DFT results

## Ba2ZnTeO6 (Fm-3m)
r2SCAN results
highest ν_NQR(O): 2.42 MHz

## Ca-Ni-Ga compound Ca3Ni3Ga (Cmcm)
r2SCAN results
hyperbolic spectral bandwidth Δ(ħω): 0.00 eV
mean interband ε″ (800–2500 nm): 32

## TlCrH2Cl8 (P-1)
r2SCAN+U+rVV10 results
splitting between the top valence band and the next same-spin band: 0.00 eV

## rubidium magnesium tin fluoride Rb2MgSnF6 (Fm-3m)
r2SCAN shifted to the HSE06 gap results
long-wavelength refractive index: 1.60
ε_inf: 2.55
n(589 nm): 1.62
Abbe number: 33
direct-transition absorption onset at α = 1 × 10⁴ cm⁻¹: 5.60 eV
calculated onset energy in excess of the band gap E_g: 0.16 eV

## Y-Cu-Ga compound Y3CuGa3 (C2/m)
r2SCAN results
4d-projected electron count per Y site in the occupied bands: 2.0
band center ε_4d − E_F of occupied Y states: -1.87 eV
3d-projected electron count per Cu site in the occupied bands: 9.7
band center ε_3d − E_F of occupied Cu states: -3.18 eV
4s-projected electron count per Ga site in the occupied bands: 1.1
band center ε_4s − E_F of occupied Ga states: -6.35 eV

## potassium lanthanum plutonium sulfide K3LaPu2S6 (C2/m)
r2SCAN+rVV10 results
magnetisation μ_0M: 0.35 T

## Y-Ni-Ru-Ga compound YNiRu2Ga4 (R-3m)
r2SCAN results
dip position in the reflection spectrum: 500 nm
R at the reflectance dip: 49 %

## Ba2CaCuMo2F14 (C2/c)
r2SCAN+U results
zz component of the Ba electric-field-gradient tensor in its principal axis system: 4.76 ×10²¹ V/m²
EFG asymmetry parameter η at the Ba site: 0.59
abs(C_Q) for Ba: 27.2 MHz
highest ν_NQR(Ba): 14.4 MHz
zz component of the Ca electric-field-gradient tensor in its principal axis system: 2.65 ×10²¹ V/m²
EFG asymmetry parameter η at the Ca site: 0.13